DFT results

Within r2SCAN+rVV10, orthorhombic K2As3 [Fmmm] is found to have a m*_h,b of 0.39 mₑ, an effective hole mass parallel to a of 0.41 mₑ and a c-axis hole effective mass of 2.4 mₑ. Within r2SCAN+U, monoclinic Sr2DyMoO6 [P21/c] is found to have an effective mass of holes at 8° to the ab-plane normal of 2.2 mₑ, a m*_h,b of 3.6 mₑ and a hole effective mass m_h* at 8° from [100] of 12 mₑ.